Calculations on Li2MgF4 (Pbam) with r²SCAN, of the electrons alone, at long wavelengths yield a refractive index of 1.389 and a birefringence of 0.011.

With r²SCAN, of the electrons alone, we obtain for orthorhombic Sr2Si (Pnma) a refractive index of 3.530 and a birefringence of 0.105.

Calculations on Nd2Ti2O5Se2 (I4/mmm, #139) with r²SCAN, of the electrons alone, at long wavelengths yield a refractive index of 2.623 and a birefringence of 0.048.

Calculations on NaSrCoH6 (F-43m, #216) with r²SCAN, of the electrons alone, at long wavelengths yield a refractive index of 1.870 and a birefringence of 0.000.

Calculations on double perovskite Sr2NdTaO6 with r²SCAN, of the electrons alone, at long wavelengths yield a refractive index of 2.028 and a birefringence of 0.016.

With PBE, of the electrons alone, at long wavelengths, we obtain for ordered Ga0.5Al0.5VO4 (Cm, #8) a refractive index of 2.280 and a birefringence of 0.388.

Calculations on Cs2LiYF6 (Fm-3m, #225) with r²SCAN, of the electrons alone, at long wavelengths yield a refractive index of 1.526 and a birefringence of 0.000.

Calculations on Lu5(BO3)3(CO3)3 (P3) with r²SCAN, of the electrons alone, at long wavelengths yield a refractive index of 1.712 and a birefringence of 0.129.